SevenNet-l3i5 (machine-learned potential) run on AlSbZr6 (C2/m, No. 12), (001)-plane biaxial strain: -2% finished: atomic volume = 21.7 A^3/atom